Calculated properties

| Formula | Case | Method | Remark | Result |
|---|---|---|---|---|
| non-crystalline HfO₂ with 6.7 surface OH groups per square nanometer | bis(cyclopentadienyl)dimethylhafnium adsorbed on a full inhibitor layer of acetic acid (bound by AcOH + OH* → C2H3O2* + H2O; 6.7 per nm²), 1.19 nm² supercell, gas pressure 10 Pa | transition-state theory on rev-vdW-DF2//r2SCAN+rVV10 | not checked against measurements; one patch of a glass that a learned potential made; with estimated vibrations | log10(θ) at adsorption-desorption equilibrium for the intact molecule, 250 °C, reactions ignored -7.9 |
| bare W(110) surface | Mo(CO)6 adsorbed on a full inhibitor layer of butyl(dimethylamino)dimethylsilane (bound by SiMe2(nBu)(NMe2) → SiC8H20N* + ½ H2; 2.0 per nm²), 1.48 nm² supercell, gas pressure 10 Pa | transition-state theory on optB88-vdW//r2SCAN+rVV10 | not checked against measurements; it binds more strongly between the inhibitors; with estimated vibrations | log10(θ) at adsorption-desorption equilibrium for the intact molecule, 250 °C, reactions ignored -6.3 |
| (101) surface of α-cristobalite SiO₂ with 4.9 single Si-OH groups per nm² | MoOCl4 adsorbed, 1.63 nm² supercell, gas pressure 10 Pa | transition-state theory on r2SCAN+rVV10 | not checked against measurements | log10(θ) at adsorption-desorption equilibrium for the intact molecule, 250 °C, reactions ignored -5.3 |
| non-crystalline Al₂O₃ with 7.2 surface OH groups per square nanometer | tetraisopropoxohafnium adsorbed, 2.22 nm² supercell, gas pressure 10 Pa | transition-state theory on r2SCAN+rVV10 | not checked against measurements; includes a surface proton's move; one patch of a glass that a learned potential made; the slab has a lower form | log10(θ) at adsorption-desorption equilibrium for the intact molecule, 250 °C, reactions ignored 0.0 |
| bare Cu(111) surface | RuO4 adsorbed on a full inhibitor layer of hexanethiol (bound by HexSH → C6H13S* + ½ H2; 6.1 per nm²), less one molecule per cell,, 1.48 nm² supercell, gas pressure 10 Pa | transition-state theory on optB88-vdW//r2SCAN+rVV10 | not checked against measurements; with estimated vibrations | log10(θ) at adsorption-desorption equilibrium for the intact molecule, 250 °C, reactions ignored 0.0 |
| clean TiN(100) surface | MoOCl4 adsorbed on a full inhibitor layer of butylphosphonic acid (bound by BuPO3H2 → PC4H10O3* + ½ H2; 5.6 per nm²), less one molecule per cell,, 1.78 nm² supercell, gas pressure 10 Pa | transition-state theory on rev-vdW-DF2//r2SCAN+rVV10 | not checked against measurements; each molecule is taken to wait as the bound ion; the adsorbed precursor is ionized, so this holds only at about one per cell; with estimated vibrations | log10(θ) at adsorption-desorption equilibrium for the intact molecule, 400 °C, reactions ignored -2.7 |
| bare Ru(0001) surface | dichlorobis(cyclopentadienyl)hafnium adsorbed on a full inhibitor layer of aniline (bound by aniline → C6H6N* + ½ H2; 1.9 per nm²), less one molecule per cell,, 1.57 nm² supercell, gas pressure 10 Pa | transition-state theory on r2SCAN+rVV10 | not checked against measurements; with estimated vibrations | log10(θ) at adsorption-desorption equilibrium for the intact molecule, 250 °C, reactions ignored 0.0 |
| amorphous Si₃N₄ film surface with NH₂ and NH site densities of 4.3 and 4.3 nm⁻², respectively | bis(ethylbenzene)molybdenum adsorbed, 1.16 nm² supercell, gas pressure 10 Pa | transition-state theory on optB88-vdW//r2SCAN+rVV10 | not checked against measurements; a structure isn't fully relaxed; crowded by its periodic images; one patch of a glass that a learned potential made; the slab has a lower form | log10(θ) at adsorption-desorption equilibrium for the intact molecule, 250 °C, reactions ignored -3.0 |
| bare Mo(110) | tetrakis(ethylmethylamido)hafnium adsorbed, 1.12 nm² cell, gas at 10 Pa | transition-state theory on rev-vdW-DF2//r2SCAN+rVV10 | this method missed its lab check on desorption; crowded by its periodic images | log10(θ) at adsorption-desorption equilibrium for the intact molecule, 250 °C, reactions ignored 0.0 |